{"compound": "Ir₂In₂B", "space_group": "Immm", "system": "Mössbauer signal from 193Ir nuclei", "method": "r2SCAN", "quadrupole splitting (Ir) [mm/s]": -3.33, "field gradient Vzz (Ir) [×10²¹ V/m²]": -21.2, "field gradient's asymmetry (Ir)": 0.34}
{"compound": "BaCoRhAs2", "space_group": "I-4m2", "method": "r2SCAN", "Neel temperature [K]": 359, "Curie Weiss temperature [K]": 48}
{"compound": "Na₇Al₃O₈", "space_group": "P-1", "system": "free holes", "method": "r2SCAN + SOC", "remark": "The holes are so heavy that they may hop rather than move in bands, which the calculation assumes", "highest power factor over relaxation time (300 K) [×10¹⁰ W/(m K² s)]": 2.7, "highest power factor over relaxation time (600 K) [×10¹⁰ W/(m K² s)]": 2.5, "highest power factor over relaxation time (900 K) [×10¹⁰ W/(m K² s)]": 3.0}
{"compound": "CuFe2(AsO4)2(OH)2", "space_group": "P-1", "method": "r2SCAN + SOC", "magnetic anisotropy constant [MJ/m³]": 0.11, "magnetic anisotropy energy [meV per magnetic atom]": 0.042}
{"compound": "Ni₂Pd₆Au", "space_group": "C2/m", "method": "r2SCAN", "mean Bader basin volume (Ni) [Å³]": 10.9, "mean Bader basin volume (Pd) [Å³]": 15.2, "mean Bader basin volume (Au) [Å³]": 17.3}
{"compound": "CuMg₂AlSe₄", "space_group": "I-42m", "method": "r2SCAN", "remark": "signs depend on the cell's orientation", "electrons' part of the Pockels coefficient (r63) [pm/V]": -0.14, "electrons' part of the Pockels coefficient (r41) [pm/V]": -0.15}
{"compound": "Pb₂ZrTiO₆(110) [perovskite (100)]/Sb₂Se₃(100) junction", "method": "r2SCAN+rVV10 with HSE06 band edges", "remark": "this method missed its lab check", "conduction offset (film less substrate) [eV]": 1.30}
{"compound": "NaCl(001)–NiAl(110) interface", "method": "r2SCAN+rVV10", "spacing [Å]": 3.42}